DFT results

## SrCaNi4F12 (C2/m)
r2SCAN+rVV10 results
remark: doubtful: it includes the strain energy of another functional's geometry
formation energy: -2.93 eV/atom

## (100) ZrPd3 surface (I4/mmm, no. 139), slab thickness = 5.9 Å
LDA results
work function: 4.61 eV

## (001) TiVGe surface (P4/nmm, no. 129), slab thickness = 14.0 Å
r²SCAN results
mean distance to the nearest neighbour: 2.560 Å
distance between the film's outermost nuclei: 11.63 Å
shortest distance between two atoms: 2.526 Å

## CaMgAgInSe4 (I-4, no. 82)
GGA-PBEsol results
bulk modulus: 45 GPa

## 3R-ScAgO2
HSE results
theoretical smallest direct gap: 4.164 eV

## LaRu2Si2N (I4/mmm)
SCAN+rVV10 results
formation energy: -1.07 eV/atom

## MgHg2Zn2Te5 (Imm2, no. 44)
HSE results
lattice constant a: 4.499 Å
lattice constant b: 4.505 Å
lattice constant c: 31.99 Å
density: 6.116 g/cm³
mean distance to the nearest neighbour: 2.747 Å
shortest distance between two atoms: 2.684 Å

## TaPt9Cu2 (P4/mmm, no. 123), niobium at the tantalum position, on 1 of 4 sublattice sites
r²SCAN results
density of states within about 0.4 eV of the Fermi level: 0.827 states/eV per atom

## GaSF, two-dimensional (2D) nanosheet
HSE results
theoretical widest gap near the Fermi level: 4.658 eV
theoretical gap between filled and empty levels: 4.658 eV

## Zr2Zn3 (P4/mbm, no. 127), neutral zinc-on-zirconium antisite defect, 30-atom supercell
r²SCAN results
mean outward shift of the defect site's first shell of neighbours: -0.023 Å
largest shift of a host atom: 0.147 Å

## SiSSe (P21/c), sheet, 2 layers
PET-OMAD-S+D3(BJ) (machine-learned potential) results
cleavage energy: 0.39 J/m2

## TaCuGaAl (Pmmm, no. 47), neutral copper-on-tantalum antisite defect, 32-atom supercell
r²SCAN results
mean outward shift of the defect site's first shell of neighbours: -0.053 Å
largest shift of a host atom: 0.087 Å

## PdCu3 (I4/mmm), (100) surface, 9.2 Å film
r²SCAN results
surface energy: 1.72 J/m2

## Hf3Zr4N7 (R3, no. 146), sulfur at the nitrogen position (site 2 of 3), on 1 of 14 sublattice sites
GGA-PBEsol results
remark: doubtful
substitution energy: 2.40 eV

## TiBr2I (Amm2, no. 38), neutral bromine vacancy defect (site 2 of 3), 32-atom supercell
rVV10 results
density of states within about 0.4 eV of the Fermi level: 1.011 states/eV per atom

## (100) Ga2BN3 surface (Imm2, no. 44), slab thickness = 7.4 Å
HSE12s results
remark: doubtful: it includes the strain energy of another functional's geometry
surface energy: 1.53 J/m2